Within DFT-PBEsol, the band of the antisymmetric deformation of SnH3 bonded to Si (2 modes per cell) at the reacting site after the step SnH4(g) → SnH3* + H* (at an adatom and the nearest rest atom (bare Si and bare Si)) on clean Si(111)-2×2 with adatoms (computational cell 1.5 nm² in area) (remark: the product may have lower forms) is found to have a harmonic wavenumber (intensity-weighted mean) of 682 cm-1.